Relaxed structures from a DFT study of an As vacancy near the interface of Al2O3 on cation-terminated In0.5Ga0.5As(001)

They can include metastable forms and reference structures, such as a clean host or a free molecule. Learned potentials proposed many of the starting structures, and made any amorphous part.

A periodic cell (Al116As95Ga56H4In56O196, charge -2, net moment 1 μB), relaxed in HSE06:
523
Lattice="11.849 11.7451 0 -11.849 11.7451 0 0.4268 0.5867 31.418" pbc="T T T"
In -5.336 5.622 0.039
In -5.35 17.39 0.016
Ga -2.759 3.14 0.1
O -4.007 10.562 0.132
O 7.854 10.576 0.121
In 0.508 11.836 0.083
In -11.371 11.862 0.066
Ga -2.774 14.87 0.068
Ga 2.661 3.328 0.245
Ga 2.677 15.046 0.245
In -0.418 6.591 0.273
In -0.442 18.357 0.274
In -5.718 11.792 0.468
In 6.135 11.797 0.457
Ga -8.944 9.174 0.843
Ga 2.929 9.155 0.834
Ga -2.893 9.252 0.836
Ga 8.958 9.267 0.837
As 4.388 4.754 1.523
As 4.388 16.484 1.527
As -1.602 16.452 1.645
As -1.595 4.715 1.67
As -4.207 13.548 1.651
As 7.644 13.546 1.659
As -4.324 19.203 1.75
As 1.678 1.674 1.825
As -4.326 7.45 1.763
As 1.549 7.47 1.823
As 1.69 13.408 1.834
As 1.536 19.219 1.819
As -1.31 10.765 1.866
As 10.539 10.773 1.871
As -7.433 10.628 2.015
As 4.428 10.624 2.007
In 0.042 3.215 3.13
In -5.924 15.013 3.075
In 0.041 14.964 3.107
In 5.926 15.006 3.084
Ga 3.101 6.087 3.205
Ga -2.83 12.105 3.221
Ga 9.017 12.101 3.233
Ga -2.963 17.816 3.25
Ga 3.092 17.831 3.192
Ga -2.962 6.074 3.268
In -5.858 8.961 3.286
In 6.001 8.96 3.286
In 0.079 9.114 3.308
In 0.071 20.861 3.311
Ga -8.852 12.096 3.406
Ga 3.009 12.085 3.409
As 1.679 4.634 4.637
As -4.224 10.54 4.619
As 7.629 10.533 4.632
As 1.672 16.38 4.625
As -1.546 1.838 4.718
As -4.334 4.621 4.7
As -1.549 7.583 4.681
As 4.337 7.6 4.737
As 4.461 13.546 4.723
As -7.393 13.555 4.715
As -1.541 13.59 4.702
As -4.334 16.374 4.691
As -1.556 19.325 4.676
As 4.325 19.339 4.729
As -10.181 10.543 4.794
As 1.677 10.539 4.794
In 0.089 6.127 6.126
Ga -2.901 9.084 6.141
In -5.823 11.996 6.129
In 6.031 11.989 6.141
In 0.083 17.872 6.119
In 0.029 0.309 6.172
Ga -2.933 3.223 6.207
Ga 3.031 3.222 6.177
In -5.888 6.131 6.168
In 5.972 6.135 6.176
Ga -8.837 9.075 6.239
Ga 3.022 9.08 6.248
Ga 8.951 9.074 6.155
In 0.034 12.063 6.154
Ga -2.929 14.975 6.191
Ga 3.026 14.971 6.163
As 1.651 1.757 7.631
As -1.533 4.694 7.621
As 4.377 4.687 7.648
As -4.293 7.632 7.601
As 7.568 7.625 7.627
As -7.441 10.563 7.625
As -1.55 10.567 7.603
As 4.418 10.563 7.646
As 10.298 10.552 7.627
As -4.273 13.479 7.636
As 1.656 13.507 7.62
As -1.535 16.443 7.623
As 4.372 16.422 7.646
As 1.638 7.597 7.65
As 7.576 13.464 7.656
As 1.627 19.339 7.653
In 0.052 3.222 9.118
Ga 3.004 6.133 9.126
Ga -2.913 6.172 9.071
In -5.877 9.084 9.109
In 0.029 9.095 9.085
In 5.977 9.075 9.135
Ga -8.83 12.02 9.092
Ga -2.903 12.018 9.104
Ga 3.02 12.036 9.094
Ga 8.95 12.007 9.135
In 5.972 14.948 9.114
In -5.863 14.963 9.107
In 0.048 14.96 9.103
Ga -2.904 17.906 9.104
Ga 3.005 17.877 9.116
In 0.03 20.83 9.114
As -4.272 4.703 10.537
As -1.566 7.629 10.541
As 1.623 10.579 10.528
As -7.465 13.49 10.543
As 1.621 4.707 10.584
As 4.381 7.588 10.581
As 7.582 10.53 10.596
As -10.233 10.579 10.558
As -4.283 10.56 10.557
As -1.532 13.482 10.573
As 4.389 13.476 10.584
As 10.314 13.487 10.585
As 1.638 16.42 10.585
As -4.284 16.459 10.576
As -1.536 19.342 10.595
As 4.376 19.341 10.562
Ga 3.011 3.203 12.004
Ga -2.884 3.268 12.032
Ga -2.94 9.072 12.022
Ga 2.944 9.057 11.973
In -5.84 12.067 12.027
Ga 3.002 14.936 12.043
Ga -2.898 14.983 12.018
Ga 2.972 20.815 11.979
In 5.961 6.145 12.125
In 0.006 6.184 12.067
Ga 8.931 9.044 12.073
In 0.048 12.008 12.074
In 6.016 12.033 12.07
In 11.912 12.055 12.109
In 0.067 17.884 12.093
In 5.995 17.897 12.05
As 4.364 10.481 13.385
As -7.504 10.554 13.368
As 1.588 1.899 13.525
As -1.528 4.677 13.545
As 4.295 4.671 13.512
As -4.274 7.616 13.528
As 1.572 7.698 13.505
As -1.592 10.528 13.484
As 10.297 10.518 13.51
As 1.641 13.496 13.536
As -4.268 13.576 13.496
As 7.611 13.557 13.489
As 4.398 16.39 13.486
As 1.648 19.385 13.546
As -1.498 16.371 13.55
As -4.233 19.317 13.599
Ga -8.839 12.08 14.755
In 5.923 9.092 14.945
In -5.91 9.163 14.87
Ga 3.025 11.91 14.858
Ga -2.907 12.057 14.912
Ga 9.022 12.107 14.939
Ga 3.039 17.855 14.939
Ga 2.582 5.891 14.954
Ga -2.843 6.171 15.035
In 5.956 14.931 15.014
In -5.918 15.005 14.981
In -0.039 20.768 15.045
In -0.165 8.98 15.05
In 0.059 14.924 15.111
Ga -2.843 17.792 15.074
In 0.36 3.697 15.211
As -10.27 10.726 16.228
As 4.392 7.395 16.28
As 1.586 10.515 16.306
As -4.46 10.78 16.314
As 7.455 10.764 16.287
As 4.524 13.173 16.34
As -7.378 13.292 16.323
As 10.454 13.536 16.404
As 4.49 19.305 16.363
As -1.467 13.29 16.528
As -4.223 16.29 16.539
As 7.652 16.29 16.487
As 1.763 16.407 16.488
As -1.44 19.176 16.647
As -1.499 7.434 16.687
Ga -3.135 9.08 17.443
Ga 8.784 9.108 17.449
Ga 2.894 20.805 17.382
Ga 2.927 8.858 17.551
Ga 3.083 14.594 17.636
Ga -8.717 14.728 17.726
In -5.435 6.411 17.767
In 6.383 6.503 17.754
In 0.372 0.589 17.966
In 2.091 5.46 17.957
In 0.47 12.127 18.034
Ga -2.976 14.56 17.999
Ga 8.903 14.578 17.995
O 1.6 7.556 18.176
O 1.549 19.731 18.155
In 6.149 12.108 18.295
In -5.779 12.175 18.254
In 0.512 17.92 18.281
O -4.517 8.14 18.368
O 7.419 8.172 18.386
O 1.695 2.084 18.631
O 1.63 13.808 18.597
O -4.007 13.242 18.934
O 7.89 13.239 18.933
O 3.343 9.829 18.978
O -7.335 15.008 19.024
O 4.335 15.055 18.956
H -2.221 15.452 19.03
H -2.258 3.743 19.053
O -8.993 10.001 19.08
O -3.136 10.121 19.117
O 8.881 10.136 19.075
O 3.557 5.958 19.54
O 3.384 17.742 19.525
Al 0.871 8.14 19.639
O -7.459 12.422 19.626
O 4.407 12.434 19.607
Al 1.419 20.721 19.584
O 0.934 4.632 19.73
Al -4.648 9.266 19.732
O -6.124 10.212 19.69
O -0.534 9.161 19.793
Al 7.37 9.304 19.762
O 5.987 10.379 19.773
O 0.745 16.336 19.756
Al -7.06 16.513 19.843
Al 4.593 16.559 19.788
O -5.645 17.569 19.79
O 6.074 17.56 19.78
O -0.177 11.625 19.946
O 11.696 11.782 19.915
O -0.256 21.09 19.879
Al 1.25 2.942 20.094
Al -1.692 10.582 20.092
Al 10.276 10.63 20.111
Al 4.213 10.744 20.12
Al -7.777 10.764 20.143
Al 1.194 14.673 20.067
O -0.021 18.686 20.462
Al -7.387 13.951 20.615
Al 4.416 13.965 20.576
O -0.009 7.003 20.696
Al -3.787 13.193 20.749
Al 8.068 13.223 20.745
O -0.301 2.522 20.827
O 2.246 8.25 20.822
O -0.329 14.182 20.822
O 6.323 13.947 20.91
Al 3.209 6.824 20.996
O -5.506 13.919 20.955
Al 3.13 18.539 21.002
O 2.312 20.052 20.956
O 2.706 2.911 21.116
O -2.231 12.225 21.084
O 9.639 12.242 21.114
O 2.636 14.66 21.097
Al 0.553 5.475 21.202
O -4.644 8.196 21.196
O 7.305 8.197 21.19
Al 0.501 17.237 21.228
Al -5.631 6.691 21.34
Al -0.773 20.075 21.336
Al 6.319 6.708 21.35
O -6.981 15.758 21.439
O 4.792 15.755 21.38
O -2.195 21.275 21.393
Al -0.924 8.38 21.451
O -2.293 9.619 21.498
O -3.221 14.818 21.515
O 8.623 14.842 21.504
Al -0.369 12.504 21.565
Al 11.488 12.582 21.59
O -8.632 10.617 21.797
O 3.267 10.585 21.75
Al -1.498 3.281 21.93
O -4.441 11.899 21.935
Al -1.488 14.986 21.941
Al 6.755 15.428 21.901
O 2.232 5.648 21.959
O 4.661 6.943 21.957
O 7.427 11.964 21.957
Al -5.041 15.409 21.95
O 2.155 17.39 21.997
O 4.583 18.661 21.992
O -0.828 4.911 22.187
O -7.47 12.907 22.205
O 4.356 12.92 22.182
O -0.844 16.627 22.213
Al 2.175 9.238 22.32
O 6.978 17.18 22.343
Al 3.153 4.08 22.438
O 1.29 12.63 22.371
O -10.548 12.682 22.38
Al 3.114 15.809 22.437
O -4.829 17.175 22.369
O -2.008 7.402 22.505
Al -3.412 8.571 22.53
O 0.358 9.088 22.499
O -1.885 19.129 22.476
Al -3.275 20.299 22.494
O 0.389 20.777 22.544
Al 2.2 20.989 22.467
Al -5.788 12.813 22.627
Al 6.04 12.847 22.606
Al -2.807 11.438 22.778
Al 9.049 11.513 22.802
Al -8.931 12.104 22.821
Al 2.919 12.056 22.803
O -0.935 11.441 23.012
O 10.934 11.447 23.009
O -0.785 2.352 23.264
O -0.784 14.096 23.29
Al -1.518 6.014 23.445
O -5.25 14.42 23.392
O 6.58 14.452 23.36
O 2.904 8.087 23.523
Al -1.507 17.748 23.469
O 1.661 3.761 23.593
O 1.658 15.468 23.615
O 2.917 19.841 23.637
O 4.21 4.769 23.708
O -3.302 9.957 23.712
O 8.627 9.97 23.656
O 4.194 16.501 23.694
Al 1.08 2.075 23.776
Al 3.858 6.57 23.781
Al 0.033 10.256 23.809
Al 1.074 13.78 23.765
Al 3.828 18.297 23.795
O -4.184 19.444 23.833
Al 0.006 21.968 23.809
O -4.27 7.684 23.868
O -2.934 12.866 23.949
Al -4.495 5.965 24.019
O 1.86 10.34 24.005
O 8.912 12.915 23.967
Al -4.498 17.741 24.046
O 1.837 22.078 24.067
O -2.838 5.17 24.226
O 2.839 13.007 24.344
O -2.835 16.928 24.26
O -0.067 6.368 24.412
O -5.609 12.184 24.398
O 6.232 12.222 24.383
O -9.01 13.038 24.359
O -0.054 18.081 24.443
Al -4.427 13.478 24.601
Al 7.399 13.529 24.587
Al 1.228 5.127 24.699
O 5.323 6.836 24.715
Al 1.223 16.823 24.728
O 5.259 18.537 24.782
Al -1.489 13.424 24.907
Al 10.366 13.452 24.91
Al 2.447 8.961 24.996
Al -3.664 8.933 25.125
Al 8.232 8.958 25.086
Al 2.432 20.722 25.092
O 0.292 1.48 25.236
O 2.662 5.976 25.221
O -0.782 9.574 25.217
O 0.286 13.172 25.226
Al -6.754 16.41 25.238
Al 5.072 16.46 25.247
O 6.846 16.552 25.243
O -0.776 21.31 25.237
O -4.999 16.552 25.251
O 2.66 17.665 25.259
O -5.479 9.543 25.439
O 6.409 9.571 25.388
O -2.351 7.58 25.558
O -2.33 19.33 25.561
Al -3.269 4.154 25.717
Al -0.417 7.784 25.675
Al -3.268 15.885 25.722
Al -0.411 19.507 25.694
O -1.567 3.38 25.794
O -1.572 15.099 25.813
Al -6.437 8.151 25.919
Al 5.444 8.183 25.865
Al -5.727 11.232 25.886
Al 6.13 11.25 25.857
Al -8.118 13.23 25.882
Al 3.733 13.229 25.863
O -3.966 14.26 26.049
O -7.192 14.796 25.97
O 4.649 14.809 25.962
O 1.292 8.327 26.142
O 3.764 8.772 26.135
O 7.882 14.276 26.055
O 1.277 20.052 26.208
O 3.748 20.52 26.224
O 1.074 4.337 26.287
O -2.065 12.253 26.306
O 9.806 12.265 26.294
O 1.066 16.044 26.321
O 4.628 11.841 26.54
O -7.225 11.845 26.559
O -3.223 9.706 26.703
O 8.64 9.724 26.679
Al -1.528 10.512 26.684
Al 10.336 10.519 26.689
Al 0.779 1.069 26.84
Al 0.784 12.796 26.832
O 4.557 5.386 26.88
O 4.559 17.12 26.93
Al 2.653 5.137 26.989
O -0.67 6.598 27.04
Al 2.646 16.855 27.02
Al -0.377 3.687 27.083
Al -2.435 6.671 27.059
O -5.249 7.474 27.102
O 6.608 7.497 27.066
O 0.283 11.182 27.057
O 2.436 13.243 27.112
O -9.417 13.257 27.123
Al -0.391 15.407 27.107
O -0.679 18.314 27.053
Al -2.44 18.408 27.051
O 0.293 22.939 27.06
O -4.862 12.063 27.24
O 6.994 12.071 27.215
O -3.092 5.063 27.256
O -3.109 16.809 27.256
Al 8.504 13.043 27.369
Al -3.354 13.054 27.393
Al 2.64 8.127 27.525
Al 2.625 19.85 27.595
Al -6.98 15.443 27.729
Al 4.88 15.423 27.727
O -0.254 2.095 27.872
O 1.959 6.491 27.946
O -0.255 13.807 27.881
Al -4.183 8.844 28.044
Al 7.669 8.862 28.011
O 1.948 18.205 27.987
Al 5.621 6.364 28.1
Al 5.625 18.082 28.142
O 3.122 3.847 28.192
O -0.987 9.455 28.199
O 3.129 15.563 28.211
O -0.99 21.223 28.212
O 4.203 7.606 28.345
Al 5.447 12.137 28.344
Al 0.307 6.235 28.431
O 6.1 9.729 28.43
Al -6.407 12.166 28.363
Al 0.289 17.954 28.449
O 4.192 19.323 28.404
O -2.952 7.471 28.477
O -5.74 9.699 28.478
O -6.918 13.884 28.485
O 4.94 13.859 28.471
O -3.12 14.447 28.53
O 8.829 14.437 28.526
O -5.583 16.401 28.465
O 6.297 16.366 28.472
O -2.957 19.231 28.455
O 2.009 9.539 28.644
Al 0.41 10.405 28.595
Al 0.398 22.184 28.617
O -0.054 4.524 28.672
Al 3.109 13.712 28.749
Al -3.849 16 28.717
Al 8.037 15.982 28.72
O -0.07 16.242 28.696
O 1.991 21.293 28.678
O 9.257 12.087 28.843
Al -8.747 13.735 28.756
O -2.583 12.1 28.871
O -8.107 11.932 29.144
O 3.745 11.913 29.133
Al 10.594 13.178 29.223
Al -1.188 13.1 29.252
Al -6.634 8.564 29.438
Al 5.221 8.584 29.397
Al -1.832 20.238 29.445
Al -1.82 8.487 29.454
O -3.355 9.531 29.502
O 8.472 9.528 29.492
O 6.18 7.124 29.737
O -0.357 7.207 29.673
Al -8.792 10.497 29.748
Al 3.059 10.481 29.737
O -0.034 11.739 29.726
O -0.383 18.944 29.675
O -0.067 23.541 29.714
O -5.669 7.101 29.772
Al -3.77 11.176 29.782
Al 8.082 11.176 29.775
O 6.531 12.049 29.832
O -5.322 12.052 29.842
O 1.741 2.158 29.913
O 1.741 13.867 29.911
Al 0.654 3.556 30.015
Al 0.659 15.271 30.025
O -3.527 4.753 30.444
O -3.544 16.515 30.439
O -0.948 2.706 30.556
O -7.657 9.392 30.578
O 4.202 9.381 30.559
O -0.945 14.411 30.555
H -7.719 15.016 30.688
H 4.147 14.975 30.698
O 1.493 4.668 31.069
O 1.506 16.375 31.076
O -1.401 8.775 31.188
O -9.694 10.796 31.225
O 2.167 10.768 31.222
O -1.405 20.543 31.176
